DFT results

DFT-r2SCAN predicts that cubic Cu1 Ga1 Sc1 Zr1 (No. 216) has a Ga 4s electron count per atom (filled states) of 1.2, an occupied Ga 4s band centre relative to EF of -6.79 eV, a Ga 4p electron count per atom (filled states) of 2.7 and an occupied Ga 4p band centre relative to EF of -2.37 eV. r2SCAN+rVV10 predicts that monoclinic Ac1 Ce1 Rb2 Se4 (No. 10) has an Ac 5f electron count per atom (filled states) of 0.4, a centroid of the occupied Ac 5f PDOS (E_VBM = 0) of -2.23 eV, a Se 4p electron count per atom (filled states) of 4.8 and a centroid of the occupied Se 4p PDOS (E_VBM = 0) of -2.42 eV. DFT-r2SCAN gives orthorhombic Mo6 W5 Zr1 (No. 71) a Zr 4d electron count per atom (filled states) of 3.1, an occupied Zr 4d band centre relative to EF of -2.32 eV, a W 5d electron count per atom (filled states) of 4.8, an occupied W 5d band centre relative to EF of -2.83 eV, a Mo 4d electron count per atom (filled states) of 5.3 and an occupied Mo 4d band centre relative to EF of -2.66 eV. DFT-r2SCAN gives Tutton salt Tl2Mg(SO4)2·6H2O a S 3p electron count per atom (filled states) of 1.2, a centroid of the occupied S 3p PDOS (E_VBM = 0) of -5.85 eV, an O 2p electron count per atom (filled states) of 5.0 and a centroid of the occupied O 2p PDOS (E_VBM = 0) of -3.18 eV. DFT-r2SCAN predicts that orthorhombic Cu1 Pt2 Zn8 (No. 71) has a Pt 5d electron count per atom (filled states) of 9.4, an occupied Pt 5d band centre relative to EF of -3.68 eV, a Cu 3d electron count per atom (filled states) of 9.8, an occupied Cu 3d band centre relative to EF of -3.44 eV, a Zn 3d electron count per atom (filled states) of 10 and an occupied Zn 3d band centre relative to EF of -7.62 eV. DFT-r2SCAN predicts that trigonal Pt2 Se3 Sn1 (No. 164) has a Se 4p electron count per atom (filled states) of 4.3 and an occupied Se 4p band centre relative to EF of -4.37 eV. DFT-r2SCAN gives TaRh3Ga2 (P4/mmm) a Ta 5d electron count per atom (filled states) of 3.8, an occupied Ta 5d band centre relative to EF of -2.63 eV, a Rh 4d electron count per atom (filled states) of 8.3, an occupied Rh 4d band centre relative to EF of -3.07 eV, a Ga 4s electron count per atom (filled states) of 1.0 and an occupied Ga 4s band centre relative to EF of -8.01 eV. DFT-r2SCAN gives monoclinic Ga1 Mo8 Nb2 (No. 12) a Ga 4p electron count per atom (filled states) of 2.3 and an occupied Ga 4p band centre relative to EF of -3.36 eV. r2SCAN+rVV10 gives monoclinic Cd3 Cl1 I2 P1 (No. 6) a Cd 4d electron count per atom (filled states) of 10, a centroid of the occupied Cd 4d PDOS (E_VBM = 0) of -8.12 eV, a P 3p electron count per atom (filled states) of 4.6, a centroid of the occupied P 3p PDOS (E_VBM = 0) of -1.51 eV, an I 5p electron count per atom (filled states) of 5.6 and a centroid of the occupied I 5p PDOS (E_VBM = 0) of -2.15 eV. r2SCAN+rVV10 gives orthorhombic Fr2 P1 Pd1 (No. 38) a Pd 4d electron count per atom (filled states) of 9.4, an occupied Pd 4d band centre relative to EF of -2.80 eV, a P 3p electron count per atom (filled states) of 4.2 and an occupied P 3p band centre relative to EF of -2.19 eV. DFT-r2SCAN gives hexagonal Ag1 Ca3 Mg5 (No. 189) an Ag 4d electron count per atom (filled states) of 9.9 and an occupied Ag 4d band centre relative to EF of -5.22 eV. DFT-r2SCAN gives Sc5Ga6Al (Immm) an Al 3p electron count per atom (filled states) of 1.9 and an occupied Al 3p band centre relative to EF of -3.87 eV. DFT-r2SCAN predicts that monoclinic Bi1 Cs2 Tl3 (No. 15) has a Cs 5p electron count per atom (filled states) of 5.9, an occupied Cs 5p band centre relative to EF of -10.02 eV, a Tl 6s electron count per atom (filled states) of 1.6, an occupied Tl 6s band centre relative to EF of -5.80 eV, a Tl 6p electron count per atom (filled states) of 1.7 and a Bi 6s electron count per atom (filled states) of 1.7. DFT-r2SCAN gives hexagonal Ge4 La1 Ni6 (No. 187) a La 5d electron count per atom (filled states) of 2.5, an occupied La 5d band centre relative to EF of -3.23 eV, a La 4f electron count per atom (filled states) of 0.2, an occupied La 4f band centre relative to EF of -2.19 eV, a Ni 3d electron count per atom (filled states) of 8.9 and an occupied Ni 3d band centre relative to EF of -2.12 eV. DFT-r2SCAN gives lukkulaisvaaraite (Ag2Pd14Te9) a Te 5p electron count per atom (filled states) of 4.1 and an occupied Te 5p band centre relative to EF of -4.23 eV. DFT-r2SCAN gives ScCoSn4 (I4/mcm) a Sn 5p electron count per atom (filled states) of 2.7 and an occupied Sn 5p band centre relative to EF of -3.39 eV. r2SCAN+rVV10 gives tetragonal C7H4CuNS2 (No. 82) a C 2p electron count per atom (filled states) of 2.7, a centroid of the occupied C 2p PDOS (E_VBM = 0) of -5.83 eV, a S 3p electron count per atom (filled states) of 4.1 and a centroid of the occupied S 3p PDOS (E_VBM = 0) of -4.13 eV. r2SCAN+U predicts that cubic Ca3 Ge3 Mo2 O12 (No. 230) has a Ge 4s electron count per atom (filled states) of 0.5, a centroid of the occupied Ge 4s PDOS (E_VBM = 0) of -8.39 eV, a Ge 4p electron count per atom (filled states) of 1.0, a centroid of the occupied Ge 4p PDOS (E_VBM = 0) of -5.52 eV, a Mo 4d electron count per atom (filled states) of 4.1 and a centroid of the occupied Mo 4d PDOS (E_VBM = 0) of -2.62 eV. DFT-r2SCAN gives tetragonal Ni2 Rh1 W1 (No. 119) a W 5d electron count per atom (filled states) of 4.9, an occupied W 5d band centre relative to EF of -3.53 eV, a Ni 3d electron count per atom (filled states) of 8.8, an occupied Ni 3d band centre relative to EF of -2.13 eV, a Rh 4d electron count per atom (filled states) of 8.2 and an occupied Rh 4d band centre relative to EF of -3.51 eV. DFT-r2SCAN predicts that orthorhombic Ge2 Ir1 Ru1 (No. 26) has a Ge 4p electron count per atom (filled states) of 2.6 and an occupied Ge 4p band centre relative to EF of -4.25 eV. DFT-r2SCAN predicts that Gd5YN6 (C2/m) has a Gd 5d electron count per atom (filled states) of 1.4, an occupied Gd 5d band centre relative to EF of -2.26 eV, a Gd 4f electron count per atom (filled states) of 7.0, an occupied Gd 4f band centre relative to EF of -3.74 eV, an Y 4d electron count per atom (filled states) of 1.4 and an occupied Y 4d band centre relative to EF of -2.20 eV. r2SCAN+rVV10 gives monoclinic C15H15BrN4 (No. 11) a Br 4p electron count per atom (filled states) of 5.7 and a centroid of the occupied Br 4p PDOS (E_VBM = 0) of -0.13 eV. DFT-r2SCAN gives Sr2Pd3Zn6 (P-62m) a Pd 4d electron count per atom (filled states) of 9.7, an occupied Pd 4d band centre relative to EF of -3.08 eV, a Zn 3d electron count per atom (filled states) of 10 and an occupied Zn 3d band centre relative to EF of -7.42 eV. DFT-r2SCAN gives tetragonal Pt9 Sb1 Ti2 (No. 123) a Ti 3d electron count per atom (filled states) of 2.7, an occupied Ti 3d band centre relative to EF of -3.48 eV, a Pt 5d electron count per atom (filled states) of 9.0, an occupied Pt 5d band centre relative to EF of -3.96 eV, a Sb 5s electron count per atom (filled states) of 1.7 and an occupied Sb 5s band centre relative to EF of -10.63 eV. r2SCAN+rVV10 gives C3H6N14O2 (P-1) a C 2p electron count per atom (filled states) of 2.0, a centroid of the occupied C 2p PDOS (E_VBM = 0) of -5.89 eV, a H 1s electron count per atom (filled states) of 0.5, a centroid of the occupied H 1s PDOS (E_VBM = 0) of -7.89 eV, an O 2p electron count per atom (filled states) of 4.5 and a centroid of the occupied O 2p PDOS (E_VBM = 0) of -3.76 eV. DFT-r2SCAN gives Sr8Cu4Mn6O15S4 (C2/m) a Cu 3d electron count per atom (filled states) of 9.8, an occupied Cu 3d band centre relative to EF of -2.38 eV, a Mn 3d electron count per atom (filled states) of 5.0, an occupied Mn 3d band centre relative to EF of -3.84 eV, an O 2p electron count per atom (filled states) of 5.2 and an occupied O 2p band centre relative to EF of -4.23 eV. DFT-r2SCAN predicts that monoclinic Al3 C3 Nb4 Ti2 (No. 15) has a C 2p electron count per atom (filled states) of 3.2 and an occupied C 2p band centre relative to EF of -4.26 eV. DFT-r2SCAN predicts that hexagonal Mg14 Ni1 Zr1 (No. 187) has a Zr 4d electron count per atom (filled states) of 4.1, an occupied Zr 4d band centre relative to EF of -0.98 eV, a Ni 3d electron count per atom (filled states) of 9.1 and an occupied Ni 3d band centre relative to EF of -1.14 eV. r2SCAN+rVV10 gives C8H3B2Br4MnO3 (P-1) a Mn 3d electron count per atom (filled states) of 5.9, a centroid of the occupied Mn 3d PDOS (E_VBM = 0) of -1.26 eV, a H 1s electron count per atom (filled states) of 0.7, a centroid of the occupied H 1s PDOS (E_VBM = 0) of -6.26 eV, a B 2p electron count per atom (filled states) of 1.6 and a centroid of the occupied B 2p PDOS (E_VBM = 0) of -3.85 eV. r2SCAN+U gives trigonal Al1 Cr2 Fr1 O8 (No. 164) an Al 3p electron count per atom (filled states) of 0.6, a centroid of the occupied Al 3p PDOS (E_VBM = 0) of -4.74 eV, a Cr 3d electron count per atom (filled states) of 3.9, a centroid of the occupied Cr 3d PDOS (E_VBM = 0) of -3.95 eV, an O 2p electron count per atom (filled states) of 4.8 and a centroid of the occupied O 2p PDOS (E_VBM = 0) of -2.47 eV. DFT-r2SCAN predicts that hexagonal Al9 Ba1 Rh1 (No. 194) has a Ba 5p electron count per atom (filled states) of 5.9, an occupied Ba 5p band centre relative to EF of -13.77 eV, a Rh 4d electron count per atom (filled states) of 8.5, an occupied Rh 4d band centre relative to EF of -3.75 eV, an Al 3p electron count per atom (filled states) of 2.2 and an occupied Al 3p band centre relative to EF of -3.65 eV. DFT-r2SCAN gives monoclinic C3 Cr4 Ga3 V2 (No. 15) a V 3d electron count per atom (filled states) of 3.9, an occupied V 3d band centre relative to EF of -2.69 eV, a Cr 3d electron count per atom (filled states) of 5.1, an occupied Cr 3d band centre relative to EF of -2.60 eV, a Ga 4s electron count per atom (filled states) of 1.1 and an occupied Ga 4s band centre relative to EF of -6.74 eV.